With LAK on r²SCAN geometries, we obtain for a Zn atom (bonded to 4 O; 3.84 Å from the defect) at an O vacancy (charge +2; the missing O was bonded to 1 In and 3 Zn; nearest metals In at 2.0 Å, Zn at 2.4 Å, Zn at 2.4 Å, Zn at 2.5 Å and Zn at 3.1 Å) in non-crystalline In–Ga–Zn oxide with [In]:[Ga]:[Zn] = 1:1:4 (remark: such values missed their lab check; a learned potential made the glass) a QCC C_Q for Zn-67 of 16.8 MHz.